{"formula": "Ca2Cu6P5", "sg": "I4/mmm", "case": "r2SCAN structure", "xc": "r²SCAN + Boltzmann transport with a constant mean free path", "remark": "not checked against measurements", "transverse orbital magnetoresistance ratio averaged over three axes for field times mean free path of 100 T nm [%]": 3.8, "transverse orbital magnetoresistance ratio averaged over three axes for field times mean free path of 1000 T nm [%]": 81, "longitudinal orbital magnetoresistance Δρ/ρ at Bℓ = 100 T nm, averaged over three axes [%]": 0.95, "longitudinal orbital magnetoresistance Δρ/ρ at Bℓ = 1000 T nm, averaged over three axes [%]": 18}
{"formula": "Ba1 Hg2 Tl2", "sg": "P4_2/mnm, No. 136", "case": "r2SCAN structure", "xc": "PBEsol + Boltzmann transport with a constant mean free path", "remark": "not checked against measurements", "transverse orbital magnetoresistance ratio averaged over three axes for field times mean free path of 100 T nm [%]": 4.4, "transverse orbital magnetoresistance ratio averaged over three axes for field times mean free path of 1000 T nm [%]": 69, "longitudinal orbital magnetoresistance Δρ/ρ at Bℓ = 100 T nm, averaged over three axes [%]": 2.4, "longitudinal orbital magnetoresistance Δρ/ρ at Bℓ = 1000 T nm, averaged over three axes [%]": 28}